When a 2D slab of InSbO$_{3}$ (R$\bar{3}$) (number of layers: 3) is calculated with r2SCAN+D3(BJ), the ionization potential is 5.7 eV.
When the (110) surface of ZnHfN$_{2}$ (I$\bar{4}$2d) (film thickness 8.3 Å) is calculated with DFT (r2SCAN), the ionization potential is 4.0 eV.
We ran HSEsol+SOC on the (100) surface of AuAsO4 (I-4) (9.0 Å film) and found that its ionization potential is 9.1 eV.
When the (001) surface of RbSnCl2I (P21/m) (8.2 Å film) is calculated with DFT (PBEsol), the ionization potential is 5.2 eV.
We ran DFT (PBEsol) on the (001) surface of ZnSiO3 (Pnma) (9.6 Å film) and found that its ionization potential is 6.9 eV.
We ran HISS on a (001) film of CsHg2GaSe4 (about 9 Å thick (on the ordered crystal's own axes), with Zn for the outermost Hg) and found that its ionization potential is 6.6 eV.
We ran hybrid DFT (HSE06) on the (001) surface of Rb2VSe5 (C2) (9.8 Å film) (remark: not the ground state; doubtful: the cell isn't fully relaxed) and found that its ionization potential is 4.3 eV.
When the (100) surface of CaGa$_{2}$SiN$_{4}$ (I$\bar{4}$2m) (film thickness 4.9 Å) is calculated with DFT (LDA), the ionization potential is 5.1 eV.
We ran DFT (r2SCAN) on the (100) surface of Mg$_{2}$CdZnSe$_{4}$ (I$\bar{4}$2m) (film thickness 14.8 Å) and found that its ionization potential is 6.2 eV.
When the (110) surface of ordered Cs$_{0.8}$K$_{0.2}$Au (P4/mmm) (film thickness 5.9 Å) is calculated with hybrid DFT (HSE06), the ionization potential is 3.3 eV.
When a 2D slab of In$_{2}$Po$_{5}$ is calculated with DFT (r2SCAN), the ionization potential is 4.8 eV.
When the (100) surface of ZrSnS$_{4}$ (P2$_{1}$) (film thickness 18.7 Å) is calculated with hybrid DFT (HSE06), the ionization potential is 7.1 eV.
When the (10-11) surface of ilmenite-type ZnGeO3 (R-3) (8.2 Å film) is calculated with DFT (LDA), the ionization potential is 7.2 eV.
When the (100) surface of Na$_{4}$InBr$_{5}$ (I4/m) (film thickness 9.6 Å) is calculated with sX-LDA, the ionization potential is 5.4 eV.
We ran HISS on the (110) surface of Fr$_{2}$NaInF$_{6}$ (Fm$\bar{3}$m) (film thickness 9.5 Å) and found that its ionization potential is 9.7 eV.
When the (010) surface of MgZn3SeTe3 (Cm) (6.4 Å film) is calculated with BEEF-vdW, the ionization potential is 5.8 eV.
We ran DFT (PBEsol) on the (101) surface of ScCuOS (P4/nmm) (film thickness 16.5 Å) and found that its ionization potential is 4.4 eV.
When the (010) surface of Cu$_{2}$CdSiS$_{3}$Se (Cm) (film thickness 7.7 Å) is calculated with hybrid DFT (HSE06), the ionization potential is 6.5 eV.
We ran PBEsol+D3(BJ) on the (010) surface of RbCaBrI$_{2}$ (P2$_{1}$/m) (film thickness 6.9 Å) and found that its ionization potential is 5.7 eV.
When the (110) surface of ordered Mg$_{0.5}$Cd$_{0.5}$Te (Pmn2$_{1}$) (film thickness 11.9 Å) is calculated with DFT (r2SCAN), the ionization potential is 5.8 eV.
We ran hybrid DFT (HSE06) on the (010) surface of CaH$_{2}$F$_{4}$ (Fddd) (film thickness 12.6 Å) and found that its ionization potential is 10.3 eV.
We ran DFT (PBEsol) on the (100) surface of K$_{3}$F$_{2}$Br (Immm) (film thickness 12.8 Å) and found that its ionization potential is 5.1 eV.
When the (110) surface of Na$_{2}$LiRhH$_{6}$ (Fm$\bar{3}$m) (film thickness 10.2 Å) is calculated with LAK, the ionization potential is 5.7 eV.
We ran DFT (LDA) on a 2D slab of HfSn$_{3}$S$_{4}$Se$_{4}$ (Cm) (number of layers: 2) (remark: doubtful) and found that its ionization potential is 6.3 eV.
When the (100) surface of Hg$_{2}$SnSiAs$_{4}$ (I$\bar{4}$) (film thickness 15.0 Å) is calculated with hybrid DFT (HSE06), the ionization potential is 5.0 eV.
When the (100) surface of Si3Ge2Sn (I-4m2) (8.0 Å film, hydrogen-capped) is calculated with hybrid DFT (HSE06), the ionization potential is 4.7 eV.
When a 2D slab of TiSn$_{4}$S$_{9}$Se (Cm) (number of layers: 2) is calculated with r2SCAN+rVV10, the ionization potential is 6.4 eV.
When a 2D slab of In$_{2}$Sb$_{4}$Se$_{4}$Te$_{5}$ (Cm) (1 ML) is calculated with HSEsol, the ionization potential is 5.5 eV.
We ran hybrid DFT (HSE06) on the (010) surface of In2GaP2Sb (Cm) (4.2 Å film) and found that its ionization potential is 5.6 eV.
We ran DFT (PBEsol) on the (11-20) surface of Ti2Ru3Sb2 (R3m) (4.4 Å film) and found that its ionization potential is 4.2 eV.
We ran DFT (LDA) on the (11$\bar{2}$0) surface of InAl$_{4}$N$_{2}$P$_{3}$ (R3m) (film thickness 5.5 Å) and found that its ionization potential is 5.4 eV.
We ran hybrid DFT (HSE06) on the (010) surface of Cu$_{2}$ZnSiS$_{3}$Te (Cm) (film thickness 11.3 Å) and found that its ionization potential is 6.2 eV.